Computed values

At the r2SCAN+rVV10 level, a surface Zr atom (bonded to 6 O, and to N of the adsorbate; 0.8 Å below the adsorbate-free surface's top heavy atom; one of 2 alike) beside intact adsorbed SiH2(NHtBu)2 on clean monoclinic ZrO2(-111) slab (coverage = 0.75/nm2) shows a shortest bond length Zr-O of 2.03 Å, a longest bond length Zr-O of 2.39 Å and a bond length Zr-N (to the adsorbate) of 2.53 Å.